Computed values

Task: estimate the DFT-r2SCAN result for Sc₂CSe in P6₃/mmc.
Answer: net moment 0.00 μB/atom

Task: estimate the r2SCAN+rVV10 result for Ta₁₃S₂₇ in R3.
Answer: exfoliation energy 13.9 meV/Å²

Task: estimate the r2SCAN+rVV10 result for In₂₆CuMoP₂₆ in R3m.
Answer: theoretical band gap 0.28 eV

Task: estimate the DFT-r2SCAN result for K₂LiV₅O₁₄·5H₂O in P-1.
Answer: bulk modulus 23 GPa

Q: What does DFT-r2SCAN give for the NbScN₂ (10-10) surface in P6₃/mmc?
A: The surface energy is 2.41 J/m2.

Task: estimate the r2SCANh result for BeZnSi₂N₄ in I-4.
Answer: net moment 0.00 μB/atom

Task: estimate the DFT-r2SCAN result for the WTi₂₀Sc₆C₂₆ (01-12) surface in R-3m.
Answer: surface energy 1.63 J/m2

Q: What does r2SCAN+U+rVV10 give for MnSeO₄ in R-3?
A: The theoretical band gap is 2.65 eV.